First-principles data

rev-vdW-DF2//r²SCAN+rVV10 gives the reaction HfCp(NMe2)3 → C11H22HfN3* + H* (by C-H scission; HfCp(NMe2)3 = (cyclopentadienyl)tris(dimethylamido)hafnium) at a full inhibitor layer of 1-octanethiol (bound by OctSH → C8H17S* + ½ H2; 6.1 per nm²), less one molecule per cell, on bare W(110) surface (1.48 nm² surface unit cell) (remark: not checked against measurements; from a constrained structure, not a true saddle) a transition-state energy relative to the separated reactants of 4.79 eV, a ΔE‡ (from the adsorbed state) of 5.32 eV and a change in transition-state energy due to the inhibitor (inhibited − uninhibited, most favorable site on each) of 7.45 eV. optB88-vdW//r²SCAN+rVV10 gives the reaction Cu(hfac)2 → C10HCuF12O4* + H* (by C-H scission; Cu(hfac)2 = bis(hexafluoroacetylacetonato)copper) at a full inhibitor layer of (dimethylamino)trimethylsilane (bound by SiMe3(NMe2) → SiC5H14N* + ½ H2; 1.9 per nm²) on bare Ru(0001) surface (1.57 nm² surface unit cell) (remark: not checked against measurements; an unconfirmed saddle; the inhibitors move aside, over an unknown barrier) a transition-state energy relative to the separated reactants of -0.54 eV and a change in transition-state energy due to the inhibitor (inhibited − uninhibited, most favorable site on each) of 2.55 eV. r²SCAN+rVV10 gives the reaction [C2H3O2]* + CoCp(CO)2 → [C2H3O2]Co(C5H5)(CO)* + CO (CoCp(CO)2 = dicarbonyl(cyclopentadienyl)cobalt) at a full inhibitor layer of acetic acid (bound by AcOH → C2H3O2* + ½ H2; 6.7 per nm²) on bare Cu(111) surface (1.48 nm² surface unit cell) (remark: not checked against measurements; its electronic state is in doubt) a transition-state energy relative to the separated reactants of 1.28 eV and a ΔE‡ (from the adsorbed state) of 1.73 eV. rev-vdW-DF2//r²SCAN+rVV10 gives the reaction HfCl4 → HfCl4* (between the inhibitors) at a full inhibitor layer of aniline (bound by aniline → aniline*; 3.3 per nm²), less one molecule per cell, on amorphous HfO2 with 6.7 F per nm² (1.19 nm² cell) (remark: not checked against measurements; a lower path may exist; one patch of a glass that a learned potential made; the slab has a lower form; the top may be a constrained point on the way into the layer) a transition-state energy relative to the separated reactants of -0.51 eV and a ΔE‡ (from the adsorbed state) of 0.51 eV.